Ag<sub>3</sub>Al<sub>5</sub>Y<sub>2</sub> (Ibam, no. 72)
functional: DFT-r2SCAN
unscreened plasma frequency: 4.01 eV
Fermi velocity v<sub>F</sub> (rms): 5.94 ×10⁵ m/s
ρ<sub>0</sub> × λ: 19.5 ×10⁻¹⁶ Ω m²
minimum unscreened plasma frequency: 3.79 eV
largest principal value of ω<sub>p</sub>: 4.34 eV
ρλ along the most favorable axis: 17.6 ×10⁻¹⁶ Ω m²

BaIrZr (P4/nmm, no. 129)
functional: DFT-r2SCAN
unscreened plasma frequency: 2.87 eV
Fermi velocity v<sub>F</sub> (rms): 2.96 ×10⁵ m/s
ρ<sub>0</sub> × λ: 19.2 ×10⁻¹⁶ Ω m²
minimum unscreened plasma frequency: 2.45 eV
largest principal value of ω<sub>p</sub>: 3.05 eV
ρλ along the most favorable axis: 17.4 ×10⁻¹⁶ Ω m²

Al<sub>2</sub>Ni (I4/mcm, no. 140)
functional: DFT-r2SCAN
unscreened plasma frequency: 6.73 eV
Fermi velocity v<sub>F</sub> (rms): 8.22 ×10⁵ m/s
ρ<sub>0</sub> × λ: 9.69 ×10⁻¹⁶ Ω m²
minimum unscreened plasma frequency: 5.19 eV
largest principal value of ω<sub>p</sub>: 7.37 eV
ρλ along the most favorable axis: 8.17 ×10⁻¹⁶ Ω m²

Mo<sub>2</sub>NbV<sub>5</sub> (I4/mmm, no. 139)
functional: DFT-r2SCAN
unscreened plasma frequency: 6.91 eV
Fermi velocity v<sub>F</sub> (rms): 5.22 ×10⁵ m/s
ρ<sub>0</sub> × λ: 5.89 ×10⁻¹⁶ Ω m²
minimum unscreened plasma frequency: 6.90 eV
largest principal value of ω<sub>p</sub>: 6.91 eV
ρλ along the most favorable axis: 5.89 ×10⁻¹⁶ Ω m²

Ga<sub>4</sub>Re (Im-3m, no. 229)
functional: DFT-r2SCAN
unscreened plasma frequency: 4.10 eV
Fermi velocity v<sub>F</sub> (rms): 5.87 ×10⁵ m/s
ρ<sub>0</sub> × λ: 18.2 ×10⁻¹⁶ Ω m²

HfSc<sub>4</sub>Zn<sub>5</sub> (P4/mmm, no. 123)
functional: DFT-r2SCAN
unscreened plasma frequency: 3.44 eV
Fermi velocity v<sub>F</sub> (rms): 3.44 ×10⁵ m/s
ρ<sub>0</sub> × λ: 16.0 ×10⁻¹⁶ Ω m²
minimum unscreened plasma frequency: 2.50 eV
largest principal value of ω<sub>p</sub>: 3.82 eV
ρλ along the most favorable axis: 12.9 ×10⁻¹⁶ Ω m²

Ca6Pt2Au (Immm)
functional: DFT-r2SCAN
unscreened plasma frequency: 3.28 eV
Fermi velocity v<sub>F</sub> (rms): 5.94 ×10⁵ m/s
ρ<sub>0</sub> × λ: 27.8 ×10⁻¹⁶ Ω m²
minimum unscreened plasma frequency: 3.07 eV
largest principal value of ω<sub>p</sub>: 3.48 eV
ρλ along the most favorable axis: 25.2 ×10⁻¹⁶ Ω m²

ScHfZr4Ge4 (P4/m)
functional: DFT-r2SCAN
unscreened plasma frequency: 2.59 eV
Fermi velocity v<sub>F</sub> (rms): 2.79 ×10⁵ m/s
ρ<sub>0</sub> × λ: 21.6 ×10⁻¹⁶ Ω m²
minimum unscreened plasma frequency: 2.31 eV
largest principal value of ω<sub>p</sub>: 3.06 eV
ρλ along the most favorable axis: 15.7 ×10⁻¹⁶ Ω m²